DFT results

GaInNAs (space group R3m), (11-20) slab, 5.4 Å film
functional: PET-OMat-S (machine-learned potential)
surface energy: 0.2 J/m²

CdCl2 (space group R-3m), ultrathin sheet, 2 layers
functional: DFT (LDA)
cleavage energy: 0.1 J/m²